TASK predicts that oxygen vacancy near the a-SiO2/a-InGaZnO4 interface (model 2) (0.5 Å deep in a-InGaZnO4, measured from interface 2) (remark: one site in one model; the glass itself may hold the carrier; the defect moves or rebonds away from this site; a lower structure may be missing; the same calculation in HSE06 missed its lab check) has a (+2/0) charge transition level above the VBM of amorphous InGaZnO4 of 1.98 eV.